DFT results

DFT-PBEsol run on Ir3Mn (space group #194) (remark: not the ground state) finished: total magnetic moment per atom = 0.4 μ_B/atom
optB88-vdW run on tantalum diboride (TaB2) (space group #164), point defect Y_{Ta}, site fraction 1/18 (remark: doubtful: it includes the strain energy of another functional's geometry) finished: substitution energy E_sub = -0.4 eV
MACE-MPA-0 (machine-learned potential) run on SnTi2PbO6 (space group #38) (remark: doubtful: it relaxed to a cell whose proportions differ from the given one's by over 8%) finished: E_f = -2.5 eV atom⁻¹
DFT-r2SCAN run on CaCu5-type Pt5Sr, point defect Co_{Pt} (6-fold site), site fraction 1/30 finished: cell parameter a = 5.442 Å, unit-cell parameter c = 4.351 Å, ⟨d⟩ from the doped site to its 6 NNs = 2.637 Å, change in cell volume per atom = -0.436 %
PBEsol+D3(BJ) run on KCsSiH6 (space group #216) finished: directionally averaged hole effective mass (harmonic mean) = 1.512 m0
DFT-HSE06 run on B4 magnesium selenide, point defect Co_{Mg}, site fraction 1/24 finished: computed largest spacing between adjacent energy levels near the Fermi level = 3.537 eV, computed energy separation between the highest filled and lowest empty states = 3.537 eV, net spin magnetization integrated over the cell = 3 μB, largest atomic spin magnetic moment = 2.640 μB [expt.: undoped MgSe (zinc blende, F-43m): band gap 4.05 eV (300 K)]
DFT-r2SCAN run on (100) Y4CSn2 surface (space group #139), film thickness 9.5 Å finished: surface energy = 1.2 J/m^2
SOGGA run on Ga5AlP6 (space group P-4m2) finished: computed largest spacing between adjacent energy levels near the Fermi level = 1.373 eV, computed energy separation between the highest filled and lowest empty states = 1.373 eV
vdW-DF-cx run on W2Re3Ta2 (space group #8) (remark: doubtful: it includes the strain energy of another functional's geometry) finished: E_f = -0.1 eV atom⁻¹
DFT-HSE06 run on Cd3Zn5S2Se4Te2 (space group #8) finished: cell volume per atom = 26 Å³/atom
DFT-PBEsol run on hcp Ba (space group P63/mmc), (10-10) surface, 7.5 Å film finished: surface energy = 0.4 J/m^2
DFT-HSE06 run on Cu2Co3 (space group #8), point defect Au_{Cu} (next to 10 Co and 2 Cu), site fraction 1/12 (remark: doubtful: the cells may be in different spin or electronic states, so their differences needn't come from the stated change) finished: D(E) averaged from about 0.4 eV below to about 0.4 eV above EF = 0.282 states/eV per atom, DOS spin polarization near EF = -26.53 %, net spin magnetization integrated over the cell = 35.2 μB, largest atomic spin magnetic moment = 2.189 μB
DFT-PBEsol run on (10-10) Au3RhCa4 surface (space group #166), film thickness 4.3 Å finished: work function φ = 2.7 eV
DFT-r2SCAN run on CaAg4P2 (space group P42/mnm) finished: computed Eg = 0.0 eV
MACE-MPA-0 (machine-learned potential) run on NiPt2Fe (space group #12) finished: elastic stiffness c44 = 113.9 GPa, Voigt-Reuss-Hill Poisson ratio ν_VRH = 0.316, polycrystalline longitudinal sound velocity = 4.721 km s⁻¹, speed of sound (shear waves, polycrystal) = 2.449 km s⁻¹, Debye characteristic temperature from elastic data = 340.3 K
DFT-r2SCAN run on (110) Ga3Co4Ge surface (space group #123), film thickness 10.0 Å (remark: doubtful) finished: computed Eg = 0.0 eV
DFT-r2SCAN run on ScMg7 (space group #225), point defect Y_{Sc}, site fraction 1/8 finished: cell parameter a = 9.060 Å, ⟨d⟩ from the doped site to its 12 NNs = 3.254 Å, change in cell volume per atom = 0.811 %
BLYP run on Y3La5Sb8 (space group #166) finished: computed energy separation between the highest filled and lowest empty states = 0.000 eV
r2SCAN+D3(BJ) run on Ta2Te2Se (space group #12), freestanding sheet, number of layers: 2 finished: cleavage energy Ecl = 0.5 J/m^2
DFT-PBEsol run on MgP2 (space group #64), point defect Pb_{P} (3-fold site), site fraction 1/48 finished: computed energy separation between the highest filled and lowest empty states = 0.000 eV
WC run on ZrNb3Ti2Ge4 (space group Amm2) (remark: doubtful: it includes the strain energy of another functional's geometry) finished: E_f = -0.6 eV atom⁻¹
r2SCAN+SOC run on (110) YMg2Sr surface (space group #123), film thickness 5.6 Å finished: computed Eg = 0.0 eV
r2SCAN+SOC run on YbNi2Si2 (space group I4/mmm) finished: D(E) averaged from about 0.2 eV below to about 0.2 eV above EF = 2.337 states/eV per atom
HISS run on (100) NbSrO3 surface (space group #62), film thickness 8.5 Å finished: work function φ = 2.7 eV
DFT-HSE06 run on ScLuB2O6 (space group #148) (remark: doubtful: it includes the strain energy of another functional's geometry) finished: ΔH_mix relative to LuBO3 (R-3c) and ScBO3 (R-3c) = -2.006 meV/atom
DFT-PBEsol run on (110) CdMgSSe surface (space group #123), film thickness 16.3 Å finished: surface energy = 0.3 J/m^2
HISS run on MoSi2-type Au2Al (space group I4/mmm), (100) surface, 11.7 Å film finished: D(E) averaged from about 0.2 eV below to about 0.2 eV above EF = 0.195 states/eV per atom
PET-MAD-S 1.6 (machine-learned potential) run on V5S4 (space group #87), point defect Na_{V} (7-fold site), site fraction 1/15 finished: substitution energy E_sub = 1.1 eV
EV93 run on GaCo3Ge2 (space group #191) finished: D(E) averaged from about 0.4 eV below to about 0.4 eV above EF = 0.813 states/eV per atom, DOS spin polarization near EF = -41.41 %, largest atomic spin magnetic moment = 0.286 μB
vdW-DF2 run on Al4CuNi2Co (space group #99), neutral point defect Co_{Ni} (site 1 of 2), 32-atom host supercell, chemical potentials taken from the elemental phases (remark: doubtful: it includes the strain energy of another functional's geometry) finished: ΔEf = 0.0 eV
revTPSS run on CdZnAs8 (space group #2) finished: D(E) averaged from about 0.4 eV below to about 0.4 eV above EF = 0.095 states/eV per atom
DFT-PBEsol run on CdNaRbO2, thin (001)-oriented layer, roughly 7 angstroms thick, using the ordered phase's crystallographic axes finished: conduction band minimum below the vacuum level = 2.4 eV